* TaW2Ga2B4 in Immm, (010) surface plane: r²SCAN surface energy γ 1.3 J m⁻²
* LiGeSeS in P1, (111) surface plane, against: water: r2SCAN+rVV10 (remark: a learned potential puts a cut that couldn't be used 0.14 J/m² lower) ionisation energy I at the semilocal level 5.46 eV, semilocal EA 3.61 eV
* BeWH4CO4 in P6_3mc: r2SCAN+rVV10 theoretical density 3.80 g cm⁻³, energy above the convex hull of competing phases 33 meV atom⁻¹, crystal binding energy relative to isolated atoms 5.19 eV per atom
* delafossite CuCoO2: r²SCAN theoretical band gap 1.1 eV